According to r²SCAN, a (100)-oriented surface of CsCl-type iron monosilicide (outermost layer a half layer of Si, subsurface Fe) has a scalar surface stress ½ Tr f (positive if tensile) of 0.2 N/m.
According to r²SCAN, a (001)-oriented surface of Sb2O(SO4)2 (space group P41212) (outermost layer O, subsurface SbO) has a scalar surface stress ½ Tr f (positive if tensile) of 0.1 N/m.
At the r²SCAN level, a (100)-oriented surface of B1 cerium(III) nitride (outermost layer CeN, subsurface CeN) shows a scalar surface stress ½ Tr f (positive if tensile) of 1.2 N/m.
At the r²SCAN level, a (110)-oriented surface of U2O2Cl5 (space group Cmmm) (outermost layer Cl, subsurface UO) shows a scalar surface stress ½ Tr f (positive if tensile) of -0.7 N/m.
According to r2SCAN+rVV10, a (102)-oriented surface of chalcopyrite silver selenogallate (outermost layer Se, subsurface Ag2Ga2Se2) has a scalar surface stress ½ Tr f (positive if tensile) of 0.4 N/m.
According to r²SCAN, a (100)-oriented surface of Co2Ni3Cu (space group P4/mmm) (outermost layer a half layer of Ni, subsurface Co2Cu) has a scalar surface stress ½ Tr f (positive if tensile) of 1.5 N/m.
According to r²SCAN, the (10-10) surface of DyNiP (space group P63/mmc) (ending in 0.5 Dy (out of 2 Dy) over Ni (out of NiP), P (out of NiP), 1.5 Dy (out of 2 Dy) and NiP) has a scalar surface stress ½ Tr f (positive if tensile) of -0.6 N/m.
According to r²SCAN, a (110)-oriented surface of Zr4N (space group Cmce) (outermost layer 2 Zr, subsurface N) has a scalar surface stress ½ Tr f (positive if tensile) of 2.3 N/m.